Simulation summary

At the BEEF-vdW level, β-barium fluorozirconate(110) (12.6 Å thick film) (remark: doubtful: it includes the strain energy of another functional's geometry) shows a γ$_{surf}$ of 0.26 J/m^2.

According to HSE06, AgAuGa$_{2}$Se$_{4}$ in I$\bar{4}$, #82 has a computed maximum gap around the Fermi energy of 0.891 eV and a computed HOMO-LUMO gap of 0.891 eV.

According to HSE12, Hf$_{2}$NiZnN(100) in P4/nmm, #129 (6.8 Å thick film) has an electronic density of states near the Fermi level (within about 0.2 eV) of 0.414 states/eV per atom.

At the LDA level, a Sn substitutional on vanadium ($\mathrm{Sn_{V}}$) in Cs$_{2}$AgVS$_{4}$ in Fddd, #70 (doped with 25% tin) shows a highest spin magnetic moment among all atomic sites of 0.108 Bohr magnetons.

According to HISS, a sheet of NpO2F2 in R-3m (1 layer) has a directionally averaged hole effective mass (harmonic mean) of 4.471 m_e and a highest spin magnetic moment among all atomic sites of 0.821 Bohr magnetons.

At the optB88-vdW level, LiIn$_{2}$BiSe$_{2}$ in I$\bar{4}$m2, #119 shows a computed energy gap of 0.00 eV.

According to LDA, ordered La$_{3}$MnIn$_{0.5}$Ga$_{0.5}$S$_{7}$ in P3, #143 (remark: not the ground state) has a highest spin magnetic moment among all atomic sites of 4.548 Bohr magnetons.

According to MS2, a Sb substitutional on Ge ($\mathrm{Sb_{Ge}}$) in GeO$_{2}$ (germanium oxide) in I$\bar{4}$, #82 (1/12 substitution) has a net spin magnetization integrated over the cell of 1 Bohr magnetons and a highest spin magnetic moment among all atomic sites of 0.222 Bohr magnetons.

At the GW (G₀W₀@r2SCAN) level, a neutral C-on-S antisite in LiCNS in Pnma (32-atom cell) shows a computed HOMO-LUMO gap of 3.803 eV.

At the r2SCAN+rVV10+SOC level, a neutral Pb vacancy (site 1 of 2) in Pb2TiSnO6 in R3 (30-atom cell, from the pure elements) shows an E$_{form}$ of 4.48 eV.

According to r2SCAN, an O substitutional on As ($\mathrm{O_{As}}$) (next to 1 Ga and 3 In) in ordered In$_{0.5}$Ga$_{0.25}$Al$_{0.25}$As in Pm, #6 (1/16 substitution) has an energy of substitution of -1.08 eV.

According to AM05, W4AlIn3O16 in P-1 has an electronic density of states near the Fermi level (within about 0.4 eV) of 0.413 states/eV per atom.

As measured, undoped ZnSiAs2 (chalcopyrite, I-42d) has a band gap of 1.7 eV (300 K, direct). According to vdW-DF, Sn substituting for Si in chalcopyrite ZnSiAs2 in I-42d (1 in 8) has a computed maximum gap around the Fermi energy of 1.131 eV and a computed HOMO-LUMO gap of 1.131 eV.

At the r2SCAN level, CuInSn(110) in F$\bar{4}$3m, #216 (8.9 Å thick film) shows a computed energy gap of 0.00 eV.

At the MVS level, RhZnSb(110) in F$\bar{4}$3m, #216 (4.3 Å thick film) (remark: doubtful) shows an electronic density of states near the Fermi level (within about 0.2 eV) of 0.682 states/eV per atom.

At the r2SCAN-L level, MoRu$_{2}$Si in P4/mmm, #123 shows an electronic density of states near the Fermi level (within about 0.2 eV) of 0.575 states/eV per atom and a mean Fermi speed of 5.285 10⁵ m/s.

At the PBEsol level, Zr$_{2}$Ni$_{2}$Sn in P4$_{2}$/mnm, #136 shows a formation enthalpy of -0.64 eV per atom.

At the PET-OMat-S (machine-learned potential) level, a neutral Ge-on-Al antisite defect ($\mathrm{Ge_{Al}}$) in Y$_{2}$FeAl$_{4}$Ge$_{2}$ in I4/mmm, #139 (relative to the pure elements, supercell of 36 atoms) shows an E$_{form}$ of 0.29 eV.

According to r2SCAN+D3(BJ), an atomically thin sheet of Nb$_{2}$Mo$_{2}$O$_{11}$ in R$\bar{3}$m, #166 (2 monolayers) has an electron effective mass of 0.57 m_e.

At the PBEsol level, Ca$_{6}$VS$_{8}$ in Fm$\bar{3}$m, #225 shows an atomic volume of 22.7 Å³ per atom.

According to r2SCAN, a slab cut parallel to the (001) plane of Zr$_{3}$Sn (~10 Å thick, outermost Sn replaced by Ge) has a work function Φ of 3.87 eV.

At the HSE06 level, Fe$_{5}$Rh(100) in C2/m, #12 (4.3 Å thick film) shows an electronic density of states near the Fermi level (within about 0.2 eV) of 0.180 states/eV per atom, a spin polarisation of the electronic states near the Fermi level of 44.84 % and a highest spin magnetic moment among all atomic sites of 3.416 Bohr magnetons.

According to r2SCAN, Mg$_{2}$Sc$_{3}$Cu in P4/mmm, #123 has an atomic volume of 21.3 Å³ per atom.

At the PET-OMAD-S (machine-learned potential) level, a neutral Ag-site vacancy ($\mathrm{V_{Ag}}$) in AuAgIn in I4mm, #107 (relative to the pure elements, supercell of 27 atoms) shows an E$_{form}$ of 0.24 eV.

According to r2SCAN+rVV10, Pb$_{3}$CdSSe$_{3}$ in Cm, #8 has a computed energy gap of 1.05 eV.

According to vdW-DF3-opt2, Pt$_{5}$Cu$_{6}$Zn(001) in Immm, #71 (11.4 Å thick film) has an electronic density of states near the Fermi level (within about 0.2 eV) of 0.563 states/eV per atom.

According to HSE06+D3(BJ), an atomically thin sheet of PdNb$_{2}$Te$_{6}$ in C2/m, #12 (layer number N = 1) has a work function Φ of 4.88 eV.

At the HSE06 level, the (100) surface of ε-HFeO2 in Pmn21 (8.3 Å film) (remark: doubtful: this k-mesh is coarse for a metal) shows an E$_{vac}$ − E$_{CBM}$ of 4.45 eV.

At the MVS level, ordered ScRu$_{2}$Ga$_{0.5}$Al$_{0.5}$ in P4/mmm, #123 shows an electronic density of states near the Fermi level (within about 0.4 eV) of 0.952 states/eV per atom.

At the r2SCAN level, a neutral Cu-site vacancy ($\mathrm{V_{Cu}}$) in Co$_{4}$NiCu$_{3}$ in R$\bar{3}$m, #166 (relative to the pure elements, supercell of 32 atoms) shows an E$_{form}$ of 1.20 eV.

According to optB88-vdW, Ta$_{5}$Mo$_{2}$(001) in C2/m, #12 (21.5 Å thick film) has a work function Φ of 4.04 eV.

According to r2SCAN, BaPd$_{4}$Ge$_{4}$(001) in I4/m, #87 (4.8 Å thick film) has a γ$_{surf}$ of 0.67 J/m^2.